Calculations on Ag5SiO4 in Pnnm with r2SCANh yield a volume of 14.1 Å³ per atom.
Calculations on Ta2MoN2 in I4/mmm with r2SCAN yield a volume of 11.7 Å³ per atom.